Within a collision-limit estimate on ωB97M-V//PBE0-D3(BJ), the gas-phase reaction Zr(OMe)3(OSiMe3) → Zr(OMe)3 + OSiMe3 (remark: not checked against measurements) is found to have a log10 of an upper bound on the high-pressure rate constant in s⁻¹ (200 °C) of -40.2, a log10 of an upper bound on the high-pressure rate constant in s⁻¹ (300 °C) of -29.5 and a log10 of an upper bound on the high-pressure rate constant in s⁻¹ (400 °C) of -22.1. the gas-phase reaction Si(tBu)Cl3 → SiCl3 + tBu was studied in a collision-limit estimate on CCSD(T)//PBE0-D3(BJ) (remark: not checked against measurements), where its log10 of an upper bound on the high-pressure rate constant in s⁻¹ (200 °C) equals -19.4, its log10 of an upper bound on the high-pressure rate constant in s⁻¹ (300 °C) equals -12.4 and its log10 of an upper bound on the high-pressure rate constant in s⁻¹ (400 °C) equals -7.5. Within a collision-limit estimate on ωB97M(2)//PBE0-D3(BJ), the gas-phase reaction Fe(C6H6)(C4H6) → Fe(C6H6) + butadiene (C4H6: butadiene) (remark: not checked against measurements; the functionals disagree widely; far from the other functionals) is found to have a log10 of an upper bound on the high-pressure rate constant in s⁻¹ (200 °C) of -24.7, a log10 of an upper bound on the high-pressure rate constant in s⁻¹ (300 °C) of -16.9 and a log10 of an upper bound on the high-pressure rate constant in s⁻¹ (400 °C) of -11.4. the gas-phase reaction SiCl2(PH3) → SiCl2 + PH3 was studied in a collision-limit estimate on ωB97M(2)//PBE0-D3(BJ) (remark: not checked against measurements; at the collision or kT/h limit), where its log10 of an upper bound on the high-pressure rate constant in s⁻¹ (200 °C) equals 13.0, its log10 of an upper bound on the high-pressure rate constant in s⁻¹ (300 °C) equals 13.1 and its log10 of an upper bound on the high-pressure rate constant in s⁻¹ (400 °C) equals 13.1. the gas-phase reaction Y(mmp)3 → Y(mmp)2 + mmp (mmp: 1-methoxy-2-methyl-2-propoxo) was studied in a collision-limit estimate on r2SCAN-D4//PBE0-D3(BJ) (remark: not checked against measurements; the functionals disagree widely), where its log10 of an upper bound on the high-pressure rate constant in s⁻¹ (200 °C) equals -35.2, its log10 of an upper bound on the high-pressure rate constant in s⁻¹ (300 °C) equals -25.4 and its log10 of an upper bound on the high-pressure rate constant in s⁻¹ (400 °C) equals -18.5. the gas-phase reaction GaCl3(NMe3) → GaCl3 + NMe3 was studied in a collision-limit estimate on PBE0-D3(BJ) (remark: not checked against measurements), where its log10 of an upper bound on the high-pressure rate constant in s⁻¹ (200 °C) equals 1.6, its log10 of an upper bound on the high-pressure rate constant in s⁻¹ (300 °C) equals 4.6 and its log10 of an upper bound on the high-pressure rate constant in s⁻¹ (400 °C) equals 6.6. Within a collision-limit estimate on ωB97M-V//PBE0-D3(BJ), the gas-phase reaction CdEt → Cd + Et (remark: not checked against measurements) is found to have a log10 of an upper bound on the high-pressure rate constant in s⁻¹ (200 °C) of 12.7. the gas-phase reaction IrCp(CO)(N2) → IrCp(N2) + CO was studied in a collision-limit estimate on ωB97M-V//PBE0-D3(BJ) (remark: not checked against measurements), where its log10 of an upper bound on the high-pressure rate constant in s⁻¹ (200 °C) equals -9.8, its log10 of an upper bound on the high-pressure rate constant in s⁻¹ (300 °C) equals -4.9 and its log10 of an upper bound on the high-pressure rate constant in s⁻¹ (400 °C) equals -1.5.